{"formula": "alpha-Al2O3", "sg": "R-3c", "case": "C on Al's site next to Zn on Al's site, charge +3, spin 3/2, about C3 symmetry, nucleus: O with 4 Al at 1.87 to 2.00 Å, 2.28 Å from the atom with the most spin, mean of 3 alike", "xc": "HSE", "remark": "a state with opposed spins is lower; the ground state is unsure", "isotropic ¹⁷O hyperfine coupling a [MHz]": -10.3, "axial ¹⁷O hyperfine coupling b (A∥ = a + 2b) [MHz]": -9.22, "quadrupole coupling eQVzz/h of ¹⁷O [MHz]": 3.26, "field-gradient asymmetry η": 0.82, "net spin on the atom (in its Voronoi cell) [electrons]": 0.158, "net s spin on the atom (in its PAW sphere) [electrons]": 0.005}
{"formula": "o-HfO2", "sg": "#29", "case": "(Ti_Hf + Va_O) complex, charge +1, spin 1/2, on the O site with 4 Hf at a mean 2.18 Å, about C1 symmetry, nucleus: O with 3 Hf at 2.09 to 2.32 Å and 1 Ti at 2.23 Å, 2.23 Å from the atom with the most spin", "xc": "DD-PBE0 on HSE06 geometries", "remark": "the electron may be partly the host's own", "isotropic ¹⁷O hyperfine coupling a [MHz]": -1.11, "axial ¹⁷O hyperfine coupling b (A∥ = a + 2b) [MHz]": -1.88, "quadrupole coupling eQVzz/h of ¹⁷O [MHz]": 1.06, "net spin on the atom (in its Voronoi cell) [electrons]": 0.019}
{"formula": "periclase (MgO)", "case": "(Sc_Mg + Va_Mg) complex, charge +1, spin 1, about C2v symmetry, nucleus: O with 6 Mg at 2.06 to 2.13 Å, 2.94 Å from the atom with the most spin, mean of 2 alike", "xc": "DD-PBE0 on HSE06 geometries", "remark": "HSE06, which gave the structure, may spread the hole too far", "isotropic ¹⁷O hyperfine coupling a [MHz]": -1.03, "axial ¹⁷O hyperfine coupling b (A∥ = a + 2b) [MHz]": -2.16, "quadrupole coupling eQVzz/h of ¹⁷O [MHz]": -0.65, "net spin on the atom (in its Voronoi cell) [electrons]": 0.022}
{"formula": "bixbyite Y2O3", "case": "Ti_Y, charge +2, spin 1/2, on the Y site with 6 O at a mean 2.28 Å, about C1 symmetry, nucleus: O with 1 Ti at 1.96 Å and 3 Y at 2.39 to 2.53 Å, 2.94 Å from the atom with the most spin", "xc": "r2SCAN on HSE06 geometries", "remark": "in a test radical the isotropic part was over 25% off the all-electron value", "isotropic ¹⁷O hyperfine coupling a [MHz]": -6.62, "axial ¹⁷O hyperfine coupling b (A∥ = a + 2b) [MHz]": -7.97}
{"formula": "zincite (ZnO)", "case": "(Mg_Zn + Sn_Zn) complex, charge +1, spin 1/2, about Cs symmetry, nucleus: O with 1 Sn at 2.03 Å and 3 Zn at 2.04 Å, 2.03 Å from the atom with the most spin", "xc": "r2SCAN on HSE06 geometries", "remark": "probably depends on the cell's size; in a test radical the isotropic part was over 25% off the all-electron value", "isotropic ¹⁷O hyperfine coupling a [MHz]": -117, "axial ¹⁷O hyperfine coupling b (A∥ = a + 2b) [MHz]": -7.95}
{"formula": "argutite (GeO2)", "case": "Fe_Ge, charge +1, spin 3/2, about D2h symmetry, nucleus: O with 3 Ge at 1.87 to 1.90 Å, 3.44 Å from the atom with the most spin, mean of 4 alike", "xc": "HSE", "isotropic ¹⁷O hyperfine coupling a [MHz]": -1.70, "axial ¹⁷O hyperfine coupling b (A∥ = a + 2b) [MHz]": -0.56, "quadrupole coupling eQVzz/h of ¹⁷O [MHz]": 8.06, "field-gradient asymmetry η": 0.14, "net spin on the atom (in its Voronoi cell) [electrons]": 0.008, "net s spin on the atom (in its PAW sphere) [electrons]": 0.001}
{"formula": "cassiterite (SnO2)", "case": "Ag_Sn, charge -1, spin 1, about D2h symmetry, nucleus: O with 2 Sn at 2.02 Å and 1 Ag at 2.14 Å, 2.14 Å from the atom with the most spin, mean of 4 alike", "xc": "PBEsol on HSE06 geometries", "isotropic ¹⁷O hyperfine coupling a [MHz]": -30.1, "axial ¹⁷O hyperfine coupling b (A∥ = a + 2b) [MHz]": -14.2, "quadrupole coupling eQVzz/h of ¹⁷O [MHz]": 7.39, "net spin on the atom (in its Voronoi cell) [electrons]": 0.178}
{"formula": "zircon-type HfSiO4", "case": "Ni_Hf, charge -1, spin 3/2, about Cs symmetry, nucleus: O with 1 Si at 1.62 Å, 1 Ni at 2.13 Å and 1 Hf at 2.21 Å, 2.13 Å from the atom with the most spin", "xc": "r2SCAN on HSE06 geometries", "remark": "in a test radical the isotropic part was over 25% off the all-electron value", "isotropic ¹⁷O hyperfine coupling a [MHz]": -18.8, "axial ¹⁷O hyperfine coupling b (A∥ = a + 2b) [MHz]": -3.75}
{"formula": "ZrHfO4", "sg": "#7", "case": "(Mg_Hf + Si_Hf) complex, polar orthorhombic phase, Hf and Zr in alternate (001) planes, charge -1, spin 1/2, about C1 symmetry, nucleus: O with 1 Si at 1.60 Å and 1 Zr at 2.20 Å, 2.72 Å from the atom with the most spin", "xc": "r2SCAN on HSE06 geometries", "remark": "this charge is never the stable one; in a test radical the isotropic part was over 25% off the all-electron value", "isotropic ¹⁷O hyperfine coupling a [MHz]": -11.9, "axial ¹⁷O hyperfine coupling b (A∥ = a + 2b) [MHz]": -8.87}
{"formula": "beta-Ga2O3", "case": "(F_O + Mg_Ga) complex, charge +1, spin 1/2, on the O site with 3 Ga at a mean 1.91 Å and the Ga site with 6 O at a mean 2.00 Å, about C1 symmetry, nucleus: O with 2 Ga at 1.82 Å and 1 Mg at 1.96 Å, 2.84 Å from the atom with the most spin", "xc": "r2SCAN on HSE06 geometries", "remark": "in a test radical the isotropic part was over 25% off the all-electron value", "isotropic ¹⁷O hyperfine coupling a [MHz]": -9.26, "axial ¹⁷O hyperfine coupling b (A∥ = a + 2b) [MHz]": -10.1}
{"formula": "A-type La2O3", "case": "Cr_La, charge 0, spin 3/2, about Cs symmetry, nucleus: O with 1 Cr at 1.93 Å and 3 La at 2.46 to 2.56 Å, 1.93 Å from the atom with the most spin, mean of 2 alike", "xc": "HSE", "isotropic ¹⁷O hyperfine coupling a [MHz]": -1.34, "axial ¹⁷O hyperfine coupling b (A∥ = a + 2b) [MHz]": 3.36, "quadrupole coupling eQVzz/h of ¹⁷O [MHz]": -2.53, "field-gradient asymmetry η": 0.31, "net spin on the atom (in its Voronoi cell) [electrons]": 0.048, "net p spin on the atom (in its PAW sphere) [electrons]": 0.020}
{"formula": "tetragonal TiSrO3", "sg": "#140", "case": "Tc_Ti, charge +1, spin 1, about C1 symmetry, nucleus: O with 1 Ti at 1.90 Å, 1 Tc at 2.01 Å and 2 Sr at 2.71 to 2.75 Å, 2.01 Å from the atom with the most spin", "xc": "PBEsol on HSE06 geometries", "remark": "some of the distortion may be the host's own", "isotropic ¹⁷O hyperfine coupling a [MHz]": 1.92, "axial ¹⁷O hyperfine coupling b (A∥ = a + 2b) [MHz]": 2.03, "quadrupole coupling eQVzz/h of ¹⁷O [MHz]": -2.35, "net spin on the atom (in its Voronoi cell) [electrons]": 0.069}
{"formula": "rutile TiO2", "sg": "#136", "case": "Ru_Ti, charge +1, spin 3/2, about D2h symmetry, nucleus: O with 3 Ti at 1.94 to 1.99 Å, 4.57 Å from the atom with the most spin, mean of 8 alike", "xc": "PBEsol on HSE06 geometries", "isotropic ¹⁷O hyperfine coupling a [MHz]": -0.12, "axial ¹⁷O hyperfine coupling b (A∥ = a + 2b) [MHz]": -0.36, "net spin on the atom (in its Voronoi cell) [electrons]": 0.005}
{"formula": "bixbyite In2O3", "sg": "#206", "case": "(Mo_In + N_O) complex, charge +1, spin 1/2, on the In site with 6 O at a mean 2.19 Å, about C1 symmetry, nucleus: O with 1 Mo at 2.00 Å and 3 In at 2.27 Å, 2.0 Å from the atom with the most spin", "xc": "PBEsol on HSE06 geometries", "remark": "not a gapped ground state in this method", "isotropic ¹⁷O hyperfine coupling a [MHz]": -6.22, "axial ¹⁷O hyperfine coupling b (A∥ = a + 2b) [MHz]": -4.46, "quadrupole coupling eQVzz/h of ¹⁷O [MHz]": 1.59, "net spin on the atom (in its Voronoi cell) [electrons]": 0.038}
{"formula": "monoclinic ZrO2", "case": "(Si_Zr + O_i) complex, charge +1, spin 1/2, about C1 symmetry, nucleus: O with 1 O at 1.32 Å, 1 Si at 1.85 Å and 1 Zr at 2.71 Å, part of the defect and with the most spin", "xc": "PBEsol on HSE06 geometries", "isotropic ¹⁷O hyperfine coupling a [MHz]": -22.0, "axial ¹⁷O hyperfine coupling b (A∥ = a + 2b) [MHz]": -79.7, "net spin on the atom (in its Voronoi cell) [electrons]": 0.446}
{"formula": "ZrSiO4", "sg": "#141", "case": "(Al_Si + Va_O) complex, charge 0, spin 1/2, about Cs symmetry, nucleus: O with 1 Si at 1.63 Å and 2 Zr at 2.07 to 2.28 Å, 5.51 Å from the atom with the most spin", "xc": "PBEsol on HSE06 geometries", "isotropic ¹⁷O hyperfine coupling a [MHz]": -12.5, "axial ¹⁷O hyperfine coupling b (A∥ = a + 2b) [MHz]": -0.96, "quadrupole coupling eQVzz/h of ¹⁷O [MHz]": -2.71, "net spin on the atom (in its Voronoi cell) [electrons]": 0.007}